PBEsol ΔSCF on r2SCAN+rVV10 geometries run on Si(100)-(2×1), with one OH and one H on each dimer, and every OH on the same side of the row, surface Si atom (bonded to O and 2 Si, and to O of the adsorbate; 1.4 Å below the adsorbate-free surface's top heavy atom) beside reacted EtCOOH (inserted into a surface Si-Si bond), coverage 0.85 per nm² (remark: other products may be lower) finished: E_B(Si 2p3/2) (adsorbate-free surface E_vac = 0, calibrated to one experimental line) = 105.24 eV, Si 2p3/2 chemical shift referenced to the substrate's own Si 2p3/2 line = 1.53 eV